scalar-relativistic ωB97M-V run on two-atom system of uncharged Ar and Hf in free space, lowest potential curve found, separated-atom asymptote set to zero (remark: not checked against measurements) finished: interaction energy (0.7 Å apart) = 565.6 eV, interaction energy (0.8 Å apart) = 348.2 eV, interaction energy (0.9 Å apart) = 218.6 eV
HSE06 on r2SCAN geometries run on In-Zn-O in the amorphous phase (In:Zn at. ratio 2:1), In atom (bonded to 6 O; 3.04 Å from the defect) at interstitial H (charge +1; as a hydroxyl; nearest metals Zn at 2.3 Å, In at 2.6 Å, In at 2.7 Å, In at 2.8 Å and In at 2.8 Å) (remark: such values missed their lab check, which had only other elements; a learned potential made the glass) finished: quadrupole coupling C_Q of ¹¹⁵In = -190 MHz
PBEsol on r2SCAN geometries run on gallium interstitial in amorphous Ta36Si14N50, largest-void insertion with ionic relaxation, mean of the per-site values (remark: the same calculation in r2SCAN missed its lab check; a learned potential made the glass; the glass settled further at some sites; single hops understate the barrier to diffusion) finished: barrier of the easiest single hop = 1.50 eV, solution energy at the easiest hop's saddle (against bulk Ga) = 2.02 eV
r2SCAN + T-matrix and Boltzmann transport run on diamond cubic Si (space group Fd-3m), Co on Si's site, neutral, 1 unpaired electron, 1e20 defects/cm³ (remark: this method missed its lab check; leaves out scattering by the defect's spin or reorientation; rough, as its electronic state depends on the k-points) finished: lattice thermal conductivity at 300 K (free paths limited by boundaries to 20 nm) = 12.2 W/(m K), lattice thermal conductivity at 300 K (free paths limited by boundaries to 100 nm) = 21.6 W/(m K), lattice thermal conductivity at 300 K (free paths limited by boundaries to 1000 nm) = 28.9 W/(m K)
DFT-r2SCAN run on B2 Ti1 (space group P6/mmm), Ni in solid solution, chemical potentials bounded by the elemental phases or spontaneous vacancy formation, competing compounds not considered (remark: this method missed its lab check; may not be converged with the cell's size; this route is in doubt) finished: equilibrium activation energy of diffusion by Ti vacancies, from its most stable site (Ti-rich) = 13.33 eV, equilibrium activation energy of diffusion by Ti vacancies, from its most stable site (B-rich) = 6.49 eV
DFT-r2SCAN run on wurtzite AlN:La with 8.33% cation substitution and La columns running along the c axis, Al44La4N48 cell at its equilibrium lattice parameters finished: static permittivity perpendicular to c (at fixed strain) = 9.60, static permittivity along c (at fixed strain) = 10.33
ωB97M-V/SMD//B3LYP-D4 run on the aqueous cleavage of the Si-H bond of SiH-H on an edge of a ten-atom cage cut from silicon and capped with H, as on a (100) face (a cluster model of silicon) by HF2⁻, 3 further explicit waters, etchant at 1 mol/L, associative path (remark: this method missed its lab check; a structure keeps a stray imaginary mode; the vibrations don't confirm a saddle; B3LYP-D4 and ωB97M-V disagree, so the saddle may be misplaced) finished: gas-phase electronic part of the Gibbs energy barrier at 25 °C = -16.7 kJ/mol, continuum solvation part of the Gibbs energy barrier at 25 °C = 62.6 kJ/mol, zero-point part of the Gibbs energy barrier at 25 °C = 2.6 kJ/mol, thermal enthalpy part of the Gibbs energy barrier at 25 °C = 6.8 kJ/mol, entropic (-TΔS) part of the Gibbs energy barrier at 25 °C = 40.9 kJ/mol
HSE06 on r2SCAN geometries run on 4H polytype of SiC (P6₃mc) with bismuth substituted for 6.25% of its silicon atoms (3.0×10²¹ dopants per cm³), ordered neutral k-site dopants, 4 C neighbors, undoped-host lattice (r2SCAN), site sym. 3m, w/o SOC (remark: this method missed its lab check; another form is close in energy, and other methods may prefer it) finished: optical effective mass along c (undoped host with as many electrons in rigid bands) = 1.37 m_e, optical effective mass perpendicular to c (undoped host with as many electrons in rigid bands) = 0.377 m_e